{"formula": "monoclinic MoTaW2", "sg": "No. 12", "case": "(40-1) slab", "xc": "r2SCAN", "workfunction [eV]": 4.71}
{"formula": "orthorhombic HfSi2Ta3", "sg": "No. 65", "case": "(131) slab", "xc": "r2SCAN", "workfunction [eV]": 4.32}
{"formula": "orthorhombic CMo", "sg": "No. 71", "case": "(105) slab", "expt.": "CMo (phase not stated): work function = 3.8 eV", "xc": "PBEsol", "workfunction [eV]": 4.69}
{"formula": "La2BC", "sg": "P21/m", "case": "(10-2) surface", "xc": "r2SCAN", "workfunction [eV]": 2.67}
{"formula": "orthorhombic Pa3Pt", "sg": "No. 62", "case": "(101) slab", "xc": "r2SCAN", "workfunction [eV]": 3.32}
{"formula": "orthorhombic Ni2TaTe2", "sg": "No. 62", "case": "(001) slab, NSP calculation", "xc": "r2SCAN", "workfunction [eV]": 4.43}
{"formula": "tetragonal GeLaPd", "sg": "No. 129", "case": "(001) slab", "xc": "r2SCAN", "workfunction [eV]": 2.12}
{"formula": "NaCu4Cd2ZnGa4", "sg": "P4/mbm", "case": "(301) surface", "xc": "r2SCAN", "workfunction [eV]": 4.11}
{"formula": "orthorhombic CaO4Zr2", "sg": "No. 63", "case": "(023) slab", "xc": "r2SCAN", "workfunction [eV]": 3.31}
{"formula": "CaNi2Zn3", "sg": "P6/mmm", "case": "(11-20) surface, no spin", "xc": "r2SCAN", "workfunction [eV]": 3.77}
{"formula": "hexagonal Pb2Sc", "sg": "No. 180", "case": "(20-21) slab", "xc": "r2SCAN", "workfunction [eV]": 3.88}
{"formula": "tetragonal Ge3Ti4W", "sg": "No. 140", "case": "(411) slab", "xc": "r2SCAN", "workfunction [eV]": 4.01}